Calculated properties

formula, space group, system, theory, remark, result
α-lithia, -, "gap: HSE06, wavelength: 355, thickness: 500", "r2SCAN with independent particles and HSE06's gap, at 355 nm", -, real part of the refractive index at 355 nm (provided the direct gap exceeds the photon energy) 1.66; birefringence Δn at 355 nm for a photon energy below the direct gap 0.000
PbBi5O7(NO3)4F, P1, -, optB86b-vdW, -, average volume per atom 13 Å³/atom
In2TeO6 (indium tellurate), P321, -, r2SCAN+rVV10, -, magnetic moment per atom 0.0 μB/atom
alpha-copper nitrate, -, -, r2SCAN+U+rVV10, -, highest magnetic moment on any atom 0.71 μ_B; magnetization 0.00 T; energy by which FM order is favored over the best competing order -13 meV per magnetic atom
Hf2BBi2, R-3m, -, r²SCAN, -, density 10.62 g/cm^3; energy of cohesion 5.15 eV atom⁻¹; density of states at the Fermi level 0.272 per eV per atom
K3Fe2Co10As36, P-3, -, "r2SCAN, harmonic", -, "lowest zone-center optical phonon frequency from r2SCAN (imaginary modes shown as negative) 103 cm-1; r2SCAN frequency of the highest-lying Γ phonon before the LO-TO correction 313 cm-1; lowest r2SCAN vibrational frequency among modes that double the unit cell (negative for an imaginary mode) 59 cm-1; phonon ω_min (r2SCAN, negative if imaginary, else 0) 0 cm-1; phonon cutoff frequency from r2SCAN 316 cm-1; phonon DOS centroid (r2SCAN) 207 cm-1"
InSb2Se, P-1, (010) facet, band alignment in G0W0 (on r2SCAN's bands), -, "quasiparticle ionisation energy (IE) from G_0W_0 5.36 eV; EA (G0W0, most stable surface) 4.37 eV"
Sn2ClF5, P1, -, HSE06, -, calculated min. direct gap 4.55 eV
BeCoAlO4, P4122, -, "r2SCAN, at 300 K with vibrations", -, vibrationally corrected r²SCAN volume at 300 K 8.17 Å³/atom
YMnGe, P-62m, -, r²SCAN, -, rigidity modulus 56 GPa; Young's modulus of elasticity 136 GPa
Cs2TiO3 (cesium metatitanate), Cmcm, -, r2SCAN+rVV10, -, rigidity modulus 13 GPa; Young's modulus of elasticity 36 GPa
Pt10As3Te17, Cm, non-spin-polarized, r²SCAN, -, density 9.68 g/cm^3; energy of cohesion 3.87 eV atom⁻¹; density of states at the Fermi level 0.211 per eV per atom
MoSeBr, F-43m, -, HSE06, -, calculated min. direct gap 1.72 eV; calculated band gap with SOC 1.64 eV
BaY2MgAl2Hf2O12, I-42d, -, HSEsol, -, magnetic moment per atom 0.0 μB/atom
Ba3Ca4H12BrCl, P-6, Na atom occupying a Ca lattice site (Na_Ca), "r2SCAN, against HSE06's band edges", -, donor ionization energy 2.07 eV; EA − EV 2.08 eV; depth of the deepest CTL from the closest band edge 2.07 eV
layered perovskite K2La2Ti3O10, -, -, r²SCAN, -, rigidity modulus 60 GPa; Young's modulus of elasticity 154 GPa
chalcopyrite BeSiAs2, -, -, an optimally tuned hybrid (PBE-based), -, tuned short-range exact-exchange admixture 27.4 %; spread of the Wannier function used for tuning 2.87 Å²
Re3Ni2Ir, Pmma, -, "r2SCAN, from the Fermi surface", -, average plasma frequency 3.65 eV
(NH4)3CuAl4(NH3)F16, P1, -, r2SCAN+rVV10, -, bulk modulus B0 54 GPa
CaBiN, Cmcm, -, r2SCAN+rVV10, -, formation energy from the elements -0.5 eV atom⁻¹
Li4Sb, I4/m, -, r2SCAN+rVV10, -, density 2.77 g/cm^3; decomposition energy (negative if stable) 93 meV atom⁻¹; energy of cohesion 2.35 eV atom⁻¹; density of states at the Fermi level 0.27 per eV per atom
Nb2Ga2GeSi, Cmcm, (010) facet, r²SCAN, -, surface energy 0.5 J/m²
CoTaTe2, P21/c, -, r²SCAN, -, density 8.56 g/cm^3; decomposition energy (negative if stable) 92 meV atom⁻¹; energy of cohesion 4.61 eV atom⁻¹; density of states at the Fermi level 0.18 per eV per atom
ScHf, P-6m2, (11-20) surface, r²SCAN, -, vacuum work function 3.2 eV
Zn3SbTe2, Cmc21, (201) surface, r²SCAN, -, surface energy 0.3 J/m²
Nd2YSbO7, C2221, -, GGA-PBEsol, -, rigidity modulus 75 GPa; Young's modulus of elasticity 191 GPa
Zr30BeIn4CBi18, P31m, -, r²SCAN, -, bulk modulus B0 101 GPa
CoRuAu4Al3, Cmcm, -, r²SCAN, -, average volume per atom 15 Å³/atom
SrIn14TcO24, P-1, -, r²SCAN, -, density 6.82 g/cm^3; decomposition energy (negative if stable) 41 meV atom⁻¹; energy of cohesion 4.63 eV atom⁻¹
HgSe (mercuric selenide), P1, -, r2SCAN+rVV10, with most of the surface rearranged, dominant facet family's share of the equilibrium crystal shape (ECS) area 45 %
Ca2PbZrO6, R-3, -, r²SCAN, -, bulk modulus B0 128 GPa
MgSc2O4, Cmcm, -, r²SCAN, -, formation energy from the elements -3.5 eV atom⁻¹